{"formula": "gas-phase ligand-exchange reaction AlF3 + TiCl4 → AlClF2 + TiCl3F", "xc": "collision-limit rate theory on r²SCAN-D4//ωB97X-D3(BJ)", "remark": "not checked against measurements; no saddle was found, and the real rate may be far lower", "log10 of an upper limit on the rate constant (cm³ molecule⁻¹ s⁻¹) at 100 °C in the high-pressure limit": -9.5, "log10 of an upper limit on the rate constant (cm³ molecule⁻¹ s⁻¹) at 200 °C in the high-pressure limit": -9.5, "log10 of an upper limit on the rate constant (cm³ molecule⁻¹ s⁻¹) at 300 °C in the high-pressure limit": -9.5, "log10 of an upper limit on the rate constant (cm³ molecule⁻¹ s⁻¹) at 400 °C in the high-pressure limit": -9.4}
{"formula": "gas-phase reaction Si(OCH3)3(CH2CH2CH3) + Si(O)(OSiH3)2 → Si(OCH3)(OSiH3)2(OSi(OCH3)2(CH2CH2CH3))", "case": "second reactant: a molecular model of a silanone, which is an Si=O; surface modeled: silica", "xc": "collision theory for hard spheres 5 Å across", "remark": "not checked against measurements; no saddle was found, and the real rate may be far lower", "log10 of an upper limit on the rate constant (cm³ molecule⁻¹ s⁻¹) at 100 °C in the high-pressure limit": -9.6, "log10 of an upper limit on the rate constant (cm³ molecule⁻¹ s⁻¹) at 200 °C in the high-pressure limit": -9.5, "log10 of an upper limit on the rate constant (cm³ molecule⁻¹ s⁻¹) at 300 °C in the high-pressure limit": -9.5, "log10 of an upper limit on the rate constant (cm³ molecule⁻¹ s⁻¹) at 400 °C in the high-pressure limit": -9.5}
{"formula": "gas-phase reaction CoCl2 + N2H4 → Co(NH2NH)Cl + HCl", "xc": "collision-limit rate theory on PBE0-D3(BJ)//ωB97X-D3(BJ)", "remark": "the same calculation in ωB97M-V missed its lab check on rates; no saddle was found, and the real rate may be far lower; the pair may be trapped as a complex", "log10 of an upper limit on the rate constant (cm³ molecule⁻¹ s⁻¹) at 100 °C in the high-pressure limit": -18.2, "log10 of an upper limit on the rate constant (cm³ molecule⁻¹ s⁻¹) at 200 °C in the high-pressure limit": -16.2, "log10 of an upper limit on the rate constant (cm³ molecule⁻¹ s⁻¹) at 300 °C in the high-pressure limit": -14.8, "log10 of an upper limit on the rate constant (cm³ molecule⁻¹ s⁻¹) at 400 °C in the high-pressure limit": -13.8}
{"formula": "the gas-phase ligand exchange NiCl2 + BH3 → NiHCl + BH2Cl", "xc": "collision-limit rate theory on CCSD(T)//ωB97X-D3(BJ)", "remark": "not checked against measurements; no saddle was found, and the real rate may be far lower; a large T1 diagnostic; the pair may be trapped as a complex", "log10 of an upper limit on the rate constant (cm³ molecule⁻¹ s⁻¹) at 100 °C in the high-pressure limit": -14.9, "log10 of an upper limit on the rate constant (cm³ molecule⁻¹ s⁻¹) at 200 °C in the high-pressure limit": -13.3, "log10 of an upper limit on the rate constant (cm³ molecule⁻¹ s⁻¹) at 300 °C in the high-pressure limit": -12.2, "log10 of an upper limit on the rate constant (cm³ molecule⁻¹ s⁻¹) at 400 °C in the high-pressure limit": -11.5}
{"formula": "gas-phase ligand-exchange reaction CoCl2 + BH3 → CoHCl + BH2Cl", "xc": "collision-limit rate theory on r²SCAN-D4//ωB97X-D3(BJ)", "remark": "not checked against measurements; no saddle was found, and the real rate may be far lower", "log10 of an upper limit on the rate constant (cm³ molecule⁻¹ s⁻¹) at 100 °C in the high-pressure limit": -17.3, "log10 of an upper limit on the rate constant (cm³ molecule⁻¹ s⁻¹) at 200 °C in the high-pressure limit": -15.3, "log10 of an upper limit on the rate constant (cm³ molecule⁻¹ s⁻¹) at 300 °C in the high-pressure limit": -14.0, "log10 of an upper limit on the rate constant (cm³ molecule⁻¹ s⁻¹) at 400 °C in the high-pressure limit": -13.0}
{"formula": "gas-phase ligand-exchange reaction ZrF4 + Al(CH3)3 → Zr(CH3)F3 + Al(CH3)2F", "xc": "collision-limit rate theory on CCSD(T)//ωB97X-D3(BJ)", "remark": "not checked against measurements; no saddle was found, and the real rate may be far lower; the pair may be trapped as a complex", "log10 of an upper limit on the rate constant (cm³ molecule⁻¹ s⁻¹) at 100 °C in the high-pressure limit": -10.3, "log10 of an upper limit on the rate constant (cm³ molecule⁻¹ s⁻¹) at 200 °C in the high-pressure limit": -9.9, "log10 of an upper limit on the rate constant (cm³ molecule⁻¹ s⁻¹) at 300 °C in the high-pressure limit": -9.7, "log10 of an upper limit on the rate constant (cm³ molecule⁻¹ s⁻¹) at 400 °C in the high-pressure limit": -9.6}
{"formula": "gas-phase ligand-exchange reaction BF3 + AlCl3 → BClF2 + AlCl2F", "xc": "collision-limit rate theory on CCSD(T)//ωB97X-D3(BJ)", "remark": "not checked against measurements; no saddle was found, and the real rate may be far lower", "log10 of an upper limit on the rate constant (cm³ molecule⁻¹ s⁻¹) at 100 °C in the high-pressure limit": -14.2, "log10 of an upper limit on the rate constant (cm³ molecule⁻¹ s⁻¹) at 200 °C in the high-pressure limit": -12.9, "log10 of an upper limit on the rate constant (cm³ molecule⁻¹ s⁻¹) at 300 °C in the high-pressure limit": -12.1, "log10 of an upper limit on the rate constant (cm³ molecule⁻¹ s⁻¹) at 400 °C in the high-pressure limit": -11.5}
{"formula": "vapor-phase conversion of Co(CO)2(NO) into CoHI(CO)2(NO) via HI oxidative addition", "xc": "collision-limit rate theory on r²SCAN-D4//ωB97X-D3(BJ)", "remark": "the same calculation in ωB97M-V missed its lab check on rates; no saddle was found, and the real rate may be far lower; spin-contaminated; one step's saddle wasn't found in DFT; may be far slower at low pressure; the path may end in a higher isomer of the product", "log10 of an upper limit on the rate constant (cm³ molecule⁻¹ s⁻¹) at 100 °C in the high-pressure limit": -9.6, "log10 of an upper limit on the rate constant (cm³ molecule⁻¹ s⁻¹) at 200 °C in the high-pressure limit": -9.5, "log10 of an upper limit on the rate constant (cm³ molecule⁻¹ s⁻¹) at 300 °C in the high-pressure limit": -9.5, "log10 of an upper limit on the rate constant (cm³ molecule⁻¹ s⁻¹) at 400 °C in the high-pressure limit": -9.4}